DFT results

With LC-ωPBE + transition-state theory with a kT/h prefactor, we obtain for an Ga3≡N• dangling bond near the Si3N4/polar GaN interfaces (0.9 Å into the GaN from interface 2, the N face, (000-1), of GaN against Si3N4, total charge 0, reaction: N• + H2 → N-H + H) (remark: one path at one site in one model; the released atom ends up bonded, not free; an end point may not be fully relaxed; more than one step, with one saddle converged; not checked against measurements) a log10 of the zero-point-energy-corrected forward reaction frequency in Hz (s⁻¹) at 125 °C of 9.0 and a log10 of the zero-point-energy-corrected forward reaction frequency in Hz (s⁻¹) at 400 °C of 10.9.